First-principles data

LDA gives AsPdSb in Pmn21 a density of states within about 0.2 eV of the Fermi energy of 0.407 states/eV per atom.
r2SCAN+SOC gives BaCdIn3 in I-4m2 (+2% uniaxial strain along [100], other dimensions held) a density of states within about 0.2 eV of the Fermi energy of 0.332 states/eV per atom.
PBEsol gives N4RuVZr2 in P3m1 a density of states within about 0.2 eV of the Fermi energy of 0.539 states/eV per atom.
r2SCAN+rVV10 gives ordered HgPbAs0.5PSb0.5 in C2 a density of states within about 0.2 eV of the Fermi energy of 0.088 states/eV per atom.
r²SCAN gives MoPt2Ni2 in C2/m a density of states within about 0.2 eV of the Fermi energy of 0.815 states/eV per atom.
SG4 gives AgAlCu2 in P4mm a density of states within about 0.2 eV of the Fermi energy of 0.266 states/eV per atom, a mean magnitude of the group velocity on the Fermi surface of 10.97 10⁵ m/s, a Drude ħω_p (rms average over x, y and z) of 8.143 eV, a bare in-plane plasma frequency ω_p,ab of 8.180 eV, an intraband plasma frequency ω_p (E ∥ c) of 8.068 eV and a mean ρ_0 × λ over crystal directions of 8.316 10⁻¹⁶ Ω m².
WC gives CGaLa3 in Pm-3m (on the lattice of Gd3GaC) a density of states within about 0.2 eV of the Fermi energy of 0.744 states/eV per atom.
r²SCAN predicts that GaMn in Cmcm (+3.6% shear strain between [100] and [010]) has a density of states within about 0.2 eV of the Fermi energy of 0.541 states/eV per atom, a mean magnitude of the group velocity on the Fermi surface of 5.155 10⁵ m/s, a spin polarization near the Fermi level of -47.30 %, a maximum local spin moment of 3.564 Bohr magnetons, an energy relative to the unstrained structure of 2.051 meV/atom and a shearing stress of 1.232 GPa.
LAK gives L1₂-ordered AgPt3 (-0.8% uniaxial strain along [001]) (remark: doubtful) a density of states within about 0.2 eV of the Fermi energy of 0.943 states/eV per atom.
PBEsol gives HgNbRh2 in I4/mmm (-2% biaxial strain in the (001) plane) a density of states within about 0.2 eV of the Fermi energy of 0.423 states/eV per atom, a mean magnitude of the group velocity on the Fermi surface of 5.850 10⁵ m/s, an energy relative to the unstrained structure of 9.772 meV/atom and an average in-plane stress (tensile positive) of -5.164 GPa.
PBEsol gives Ag3InSr2 in Cm (at 2 GPa) a density of states within about 0.2 eV of the Fermi energy of 0.582 states/eV per atom.
optB88-vdW predicts that BIn2LaRu2 in P4/mmm has a density of states within about 0.2 eV of the Fermi energy of 0.375 states/eV per atom.